Simulation summary

DFT-r2SCAN run on Lu2Ni4InSi3 in P-4m2 finished: calculated density = 8.517 g/cm3, mean distance to the closest neighbouring atom = 2.442 Å, a-axis length = 3.938 Å, c-axis length = 9.854 Å, avg. NN distance at the Lu site (17 neighbors) = 3.103 Å
PBEsol+DMFT run on Mn4N in Pm-3m, +1.5% isotropic strain within the (110) plane finished: long-time d-shell moment in the paramagnet (maximum over sites) = 3.176 μ_B, max. instantaneous d moment = 3.462 μ_B
DFT-HSE06 run on FeRu3Al12 in Amm2, -2.25% biaxial strain in the (001) plane, other dimensions held (remark: doubtful: the k-points may have missed a band edge, or a crossing of bands) finished: calculated energy gap = 0.3 eV
DFT-HSE06 run on CuGe2MnSr in I-4m2 finished: net magnetization = 0.8 Bohr magnetons per atom
TASK run on AsInO4 in P2_1/c finished: CBM effective mass = 0.27 m_0
rMS-RPBEl run on GaIn3Mg12Zn2 in P-6, +2% isotropic strain within the (10-10) plane finished: density of electronic states g(E) within roughly 0.4 eV on either side of the Fermi level = 0.391 states/eV per atom
PET-OMat-S (machine-learned potential) run on YAlGeO5 in Pbam, +1.5% biaxial strain in the (010) plane finished: E_strained − E_unstrained = 4.639 meV/atom, average in-plane stress (σ_xx + σ_yy)/2 (tensile > 0) = 4.403 GPa
DFT-PBEsol run on Li7Nb in Fm-3m (remark: doubtful: the cell is unstable against strain in DFT) finished: Hill shear modulus = 9.77 GPa, E_VRH = 25.65 GPa, single-crystal elastic constant C11 = 26.30 GPa, single-crystal elastic constant C12 = 21.04 GPa, single-crystal elastic constant C44 = 21.56 GPa, ν_VRH = 0.312
DFT-PBEsol run on YLiGa in C2/m finished: bulk modulus B = 53 GPa
PET-OMat-S (machine-learned potential) run on Li2BrI in P4/mmm finished: Hill shear modulus = 13.93 GPa, E_VRH = 34.33 GPa, single-crystal elastic constant C11 = 42.09 GPa, single-crystal elastic constant C12 = 7.51 GPa, single-crystal elastic constant C13 = 13.99 GPa, single-crystal elastic constant C33 = 37.26 GPa
DFT-PBEsol run on BeCdPb2Te4 in P3m1 finished: volume = 35 Å^3/atom
DFT-r2SCAN run on Zr4C2NO in P-1 finished: enthalpy of formation = -1.8 eV atom⁻¹